Computed values

Task: estimate the DD-r2SCANH with spin-orbit coupling result for rhombohedral Fe7Ga5Al19 (R3).
Answer: smallest vertical gap relative to the band gap Eg, both from DD-r2SCANH 0.31 eV

Q: What does DFT-HSE06 give for rhombohedral Li2TiS3 (R-3)?
A: The volume per atom is 16 Å³ per atom.

Q: What does DFT-r2SCAN give for orthorhombic ErWB4 (Pbam)?
A: The volume per atom is 10 Å³ per atom.

Q: What does DFT-HSE06 give for tetragonal La4Bi2Mn2O4Te (I4/mmm)?
A: The computed direct band gap is 1.27 eV, the density is 7.21 g cm⁻³ and the energy above the lowest-energy combination of other phases is 9 meV/atom.

Q: What does DFT-r2SCAN give for Zr6AlO (R-3)?
A: The net spin moment is 0.0 μB/atom.

Task: estimate the DFT-PBEsol result for hexagonal LiYSi (P63/mmc).
Answer: shear modulus μ 49 GPa and Young's modulus 119 GPa

Task: estimate the G0W0 from r2SCAN result for rhombohedral Ge2Te3 (R-3m).
Answer: hot-electron lifetime at 2 eV (G0W0) 14.6 fs, electron inelastic mean free path λ at 2 eV in the G0W0 approximation 6.6 nm, electron inelastic mean free path λ at 5 eV in the G0W0 approximation 1.6 nm, τh at 2 eV (G₀W₀) 3.7 fs and inelastic mean free path (IMFP) of 2 eV holes from G₀W₀ 2.4 nm

Task: estimate the r2SCAN+rVV10 result for hexagonal InS (indium(II) sulfide) (P63/mmc).
Answer: net spin moment 0.0 μB/atom

Q: What does perturbation theory (r2SCAN) give for Cu3TaTe2Se2 (F-43m) (temperature: 900, bands: hse06, carriers: electrons, doping: 19)?
A: The high-frequency dielectric constant ε∞ used in the AMSET calculation is 7.6.

Q: What does Kwant, on bands from HSE06 with spin-orbit coupling give for tetragonal Be2InGa3Sn2As8 (P-4)?
A: The J_peak (forward tunnelling) is 2.9 log₁₀ of A/cm², the zero-bias specific tunnel resistance is -4.6 log₁₀ of Ω cm² and the tunnelling current density under 0.3 V reverse bias is 4.9 log₁₀ of A/cm².

Task: estimate the r2SCAN+rVV10 result for orthorhombic K3CuO2F2 (Immm).
Answer: formation energy from the elements -2.0 eV atom⁻¹

Q: What does DFT-r2SCAN give for the (311) surface of MoSi2 (Fddd)?
A: The WF is 4.5 eV.
When MoSi2 (I4/mmm) is measured, the work function is 4.73 eV.

Task: estimate the r2SCAN+rVV10 result for monoclinic Cs2MgSnTe4 (C2/c).
Answer: shear modulus μ 6 GPa and Young's modulus 16 GPa

Q: What does r2SCAN+D4 give for a (110)-oriented surface of orthorhombic SiS (silicon(II) sulfide) (Pnma)?
A: The γ_surf is 0.3 J/m².

Task: estimate the r2SCANh result for triclinic K2CdSnTeSeS2 (P1).
Answer: computed direct band gap 2.95 eV, computed SOC-corrected band gap 2.84 eV, density 4.12 g cm⁻³ and energy above the lowest-energy combination of other phases 28 meV/atom

Q: What does r2SCAN+U give for monoclinic Mn2FeO3 (C2/m)?
A: The shear modulus μ is 66 GPa and the Young's modulus is 174 GPa.

Task: estimate the DFT-HSE06 result for ZnPo (F-43m) (remark: without spin-orbit coupling).
Answer: computed bandgap energy 0.5 eV

Q: What does r2SCAN+rVV10 give for a (310)-oriented surface of orthorhombic TlSn2Br5 (Pna21)?
A: The γ_surf is 0.2 J/m².

Task: estimate the r2SCAN+U result for rhombohedral CuBeCoO3 (R3m) (temperature: 300).
Answer: largest eigenvalue of κ_lat (r2SCAN+U, phonon BTE, T = 300 K) 116.49 W/m·K, average κL at 300 K without isotope scattering (r2SCAN+U, phonon BTE) 102.87 W/m·K, four-phonon scattering fraction for heat-carrying modes at 300 K from the Boltzmann transport equation with r2SCAN+U 9.6 %, phonon mean free path at 50% cumulative lattice thermal conductivity at 300 K (BTE, r2SCAN+U) 104.1 nm, a-axis lattice thermal conductivity κ_lat at 300 K (r2SCAN+U, phonon BTE) 116.49 W/m·K and lattice thermal conductivity along the b axis at 300 K (BTE, r2SCAN+U) 116.49 W/m·K

Task: estimate the B3LYP result for CaGe3Se4 (R3).
Answer: computed direct band gap 2.41 eV, computed SOC-corrected band gap 2.37 eV, density 4.27 g cm⁻³ and energy above the lowest-energy combination of other phases 24 meV/atom

Task: estimate the DD-r2SCANH with spin-orbit coupling result for Lu2IBr5 (Fdd2).
Answer: computed bandgap energy 6.0 eV

Task: estimate the DFT-r2SCAN result for cubic Fe8Co7Ni (Pm-3m).
Answer: formation energy from the elements -0.2 eV atom⁻¹

Task: estimate the DFT-r2SCAN result for a (121)-oriented surface of tetragonal Co4Pt (I4/m).
Answer: WF 5.0 eV

Task: estimate the DFT-r2SCAN result for trigonal Nd2Cd6S9 (P31m).
Answer: formation energy from the elements -1.2 eV atom⁻¹

Task: estimate the DFT-HSE06 result for monoclinic TiSb2O5 (P21/m).
Answer: volume per atom 20 Å³ per atom

Q: What does r2SCAN+rVV10 give for orthorhombic GeIrSe (Pbca)?
A: The compression modulus is 152 GPa.

Task: estimate the DFT-r2SCAN result for CoGa2S4 (I-4) (remark: without scattering by spins).
Answer: a-axis lattice thermal conductivity at 300 K (r2SCAN, phonon BTE) 15.35 W/m·K, κL along b at 300 K (r2SCAN, phonon BTE) 15.35 W/m·K, κL,c(300 K) from DFT (r2SCAN) + phonon BTE 19.90 W/m·K, r2SCAN-BTE orientationally averaged lattice thermal conductivity at 300 K in the isotopically pure limit 17.16 W/m·K and largest eigenvalue of κ_lat (r2SCAN, phonon BTE, T = 300 K) 19.90 W/m·K

Q: What does DFT-HSE06 give for trigonal MgHfTeO6 (P312)?
A: The computed direct band gap is 5.28 eV, the density is 6.99 g cm⁻³ and the energy above the lowest-energy combination of other phases is 13 meV/atom.

Q: What does r2SCAN+rVV10 give for a (011)-oriented surface of triclinic Ag3CuSi2Te6 (P-1)?
A: The γ_surf is 0.3 J/m².

Task: estimate the phonons alone in r2SCAN, at 300 K result for hexagonal BaCu2 (P6/mmm) (spin-orbit: if heavy).
Answer: intrinsic (phonon-limited) resistivity ρ at 300 K 16.56 uOhm cm and electron mean free path λ at 300 K (r2SCAN, with any SOC correction) 12.5 nm

Task: estimate the DFT-r2SCAN result for tetragonal Hf2Nb5Tc (P4/mmm).
Answer: density 10.41 g cm⁻³, cohesive energy per atom 6.51 eV atom⁻¹ and electronic DOS g(EF) 1.158 per eV per atom

Task: estimate the DFT-HSE06 result for tetragonal ZnSi7P2 (I-4m2).
Answer: HSE06 Fermi surface complexity factor for electrons 1.9, HSE06 electron effective mass along the lightest direction 0.22 m_0, me* (HSE06, heaviest direction) 5.90 m_0, minimum same-k energy spacing from the lowest conduction band to the next near the conduction band minimum in HSE06 0.11 eV, assured n-type complexity factor calculated with the HSE06 hybrid functional 1.9 and assured electron density-of-states effective mass (HSE06) 0.51 m_0